Simulation summary

We ran r2SCAN on SrCu$_{5}$In [I-4m2, no. 119] and found that its absorption of a small sphere in water (400 to 700 nm) is 25 μm²/μm³ and its absorption of a small sphere in water (700 to 1350 nm) is 3.4 μm²/μm³.

When LiAgInF$_{6}$ [P4$_{2}$nm, no. 102] is calculated with r²SCAN shifted to the HSE06 gap, the refractive index at long wavelengths is 1.61, the electronic permittivity is 2.60, the refractive index at 589 nm is 1.67, the birefringence at long wavelengths is 0.066, the birefringence at 589 nm is 0.113 and the onset of direct absorption at 1 per μm is 2.67 eV.

When C$_{10}$H$_{14}$N$_{2}$O$_{3}$ [P-1, no. 2] is calculated with r²SCAN+rVV10, the nearest neighbours (H–N) is 1.04 Å, the nearest neighbours (C–H) is 1.08 Å, the nearest neighbours (O–N) is 1.24 Å, the nearest neighbours (C–O) is 1.28 Å and the nearest neighbours (C–C) is 1.37 Å.

We ran r2SCAN on La2PtGa5 [Cmcm] and found that its mean Bader basin volume (La) is 22.3 Å³, its mean Bader basin volume (Pt) is 28.4 Å³ and its mean Bader basin volume (Ga) is 19.8 Å³.